First-principles data

Q: What does HSE06 hybrid DFT give for the CaZnO2(001) surface in Pnma (10.7 Å thick layer)?
A: The surface energy γ is 1.20 J m⁻².

Q: What does PBEsol+D3 give for a two-dimensional structure of CdAt2 in R-3m (4L)?
A: The E_vac − E_VBM is 5.71 eV.

Q: What does HSE06 hybrid DFT give for neutral interstitial sulfur in K2HSBr in P21/m (40-atom supercell)?
A: The calculated largest energy gap near the Fermi level is 3.830 eV and the calculated energy gap between occupied and unoccupied states is 3.830 eV.

Task: estimate the r2SCAN+SOC result for KPbF2Br in Cmcm (remark: doubtful: it includes the strain energy of another functional's geometry).
Answer: formation energy per atom -2.32 eV/atom

Task: estimate the GGA-PBEsol result for the SrCaAg(100) surface in I4mm (9.5 Å thick layer).
Answer: surface energy γ 0.67 J m⁻²

Q: What does GGA-PBEsol give for N substituting for O (site 2 of 2) in Gd3YO6 in R-3 (8.33% N)?
A: The unit-cell edge length a is 9.638 angstrom, the c-axis lattice parameter is 11.44 angstrom, the mean dopant–neighbour distance over the 4 closest atoms is 2.374 angstrom and the volume change per atom is 0.811 %.

Q: What does r2SCAN meta-GGA give for neutral zinc on the scandium site in B2 ScZn (32-atom supercell)?
A: The electronic DOS in a window of about ±0.4 eV centered on the Fermi energy is 0.714 states/eV per atom.

Q: What does GAM give for the YScCTe(11-20) surface in P63mc (9.2 Å thick layer)?
A: The electron affinity is 3.93 eV.